Computed values

Compound; Symmetry; Case; Theory; Remark; Result; experiment
Cs2Cu2SSe; Amm2; -; DFT-PBEsol; -; formation energy from the elements -0.7 eV per atom; -
B1 VC; -; -; HISS; -; theoretical band gap 0.0 eV; band gap 0 eV (NaCl type, a metal, no gap)
LaZr2Pd2; I4/mmm; -; DFT-PBEsol; -; mean atomic volume 23 Å3/atom; -
AgAuGa2S4; P2221; superlattice with a 2 + 2 repeat; DFT-PBEsol; doubtful: the gap is so narrow that the bands may be inverted; directionally averaged hole effective mass (harmonic mean) 0.169 m0; -